Computed values

With r2SCAN, we obtain for Mg$_3$Rh$_2$Ag$_3$ [P-62m] a states at the Fermi level per eV per atom of its element (Rh 4d) of 0.42 and a states at the Fermi level per eV per atom of its element (Ag 4d) of 0.045.